| formula | symmetry | case | functional | longest distance from Gd to its first shell of neighbours [Å] | strain normal to the (010) plane [%] |
|---|---|---|---|---|---|
| BaGdSi4 | Immm | +2% biaxial strain in the (010) plane | GGA-PBEsol | 3.155 | -1.622 |